DFT results

With G0W0 with spin-orbit coupling, we obtain for AlSe [No. 166] a theoretical bandgap of 2.17 eV.